With MACE-MPA-0 (machine-learned potential), we obtain for a neutral titanium-on-ruthenium antisite (TiRu) in Ti4RuCoCu2 (P4mm, #99) (32-atom cell, from the pure elements) a defect formation enthalpy ΔH_f of -0.15 eV.
With r²SCAN, we obtain for In substituting for Mg in MgCd3Po4 (I-42m) (1 in 4) an a of 6.801 angstrom, a length of lattice vector c of 13.33 angstrom, an average bond length at the dopant site (4 nearest neighbors) of 2.991 angstrom and a per-atom volume change ΔV/V_0 of 1.343 %.
Calculations on a neutral Mo vacancy (next to 2 Mo, 2 Nb and 4 W) in NbW2Mo5 (I4/mmm) (32-atom cell) with r²SCAN+SOC yield a D(E) averaged from about 0.4 eV below to about 0.4 eV above E_F of 0.523 states/eV per atom.
Calculations on a sheet of CoTeI (C2/m, #12) (1 layer) with HSEsol yield a CBM depth below vacuum of 4.01 eV.
Calculations on VIn7Se8 (Cm, #8) (far pair) with r²SCAN+D3(BJ)-ATM yield a total magnetic moment per cell of 4 Bohr magnetons, a maximum atom-resolved spin moment of 1.948 Bohr magnetons and a pair binding energy (negative = bound) of -0.065 eV.
Calculations on Co5Se8 (F-43m) with GGA-PBEsol yield a formation energy from the elements of -0.34 eV atom⁻¹.
With HSE, we obtain for a hafnium-on-niobium substitution (HfNb) in TaNb2Mo5 (I4/mmm, #139) (1 in 8) a D(E) averaged from about 0.4 eV below to about 0.4 eV above E_F of 0.503 states/eV per atom.
Calculations on a (100) film of Sc2Ni6Si (about 8 Å thick (on the ordered crystal's own axes)) with HSE yield a calculated bandgap of 0.00 eV.
With r²SCAN, we obtain for a cadmium-on-palladium substitution (CdPd) in Pd2B (Pnnm, #58) (1 in 16) a D(E) averaged from about 0.4 eV below to about 0.4 eV above E_F of 0.236 states/eV per atom.
With SOGGA, we obtain for TiMoGe4 (C2/m, #12) a D(E) averaged from about 0.4 eV below to about 0.4 eV above E_F of 0.388 states/eV per atom.
Calculations on a neutral Pb-on-Zn antisite in Pb3Zn2S5 (C2/m) (30-atom cell) with HSE yield a calculated widest DOS gap near the Fermi level E_F of 1.824 eV and a calculated ε(lowest unoccupied) − ε(highest occupied) of 1.824 eV.
Calculations on Ta19MoNb4C12 (P3m1, #156) with HISS yield a D(E) averaged from about 0.4 eV below to about 0.4 eV above E_F of 0.225 states/eV per atom.